Simulation summary

Task: estimate the DFT-PBEsol result for the band of the Si-O stretch of OH bonded to Hf and Si (one mode per cell) at the reacting site after the step Si-O-H* + HfCl4 → Si-O-HfCl3* + HCl (earlier: SiCl4 binds at O-H and loses Cl as HCl, then H2O replaces the grafted group's Cl with OH, releasing HCl (three times)) on alpha-cristobalite SiO₂ (101) surface carrying 4.9 × 10¹⁴ single silanols/cm² (1.6 nm² surface cell) (remark: such values missed their lab check in r2SCAN+rVV10; the product may have lower forms).
Answer: harmonic vibrational frequency 814 1/cm